First-principles data

DFT-LDA predicts that ordered ZnSn$_{0.5}$Ge$_{0.5}$P$_2$ (I$\bar{4}$) (+1.2% shear deformation between [100] and [001]) has an E(ε) − E(0) of 0.585 meV atom⁻¹ and a stress in shear of 0.766 GPa. rVV10 predicts that Ge$_2$Sc$_2$Se$_5$ (R3m) has an atomic volume of 24.9 Å^3/atom. r²SCAN predicts that CaRu$_2$Ga$_3$ (P6/mmm) has an atomic volume of 17.4 Å^3/atom. DFT-LDA predicts that Ba$_4$GeP (P4/mmm) has an atomic volume of 37.3 Å^3/atom. HSE gives In3AlSb2As2 (C2) (at 2 GPa) a lowest zone-center optical phonon frequency (negative if imaginary) of 49.91 cm-1. vdW-DF-C09 predicts that Na3Cd2Cl7 (I4/mmm) has an E$_{form}$ of -1.68 eV/atom. GGA-PBEsol gives GdNiO3 (R-3c) a lowest zone-center optical phonon frequency (negative if imaginary) of 55.08 cm-1. r2SCAN+D3(BJ) predicts that Pt$_3$TeS$_2$Se$_3$ (P3m1) (remark: without LO-TO splitting) has a highest phonon wavenumber at q = 0 (without LO–TO splitting) of 321 cm-1.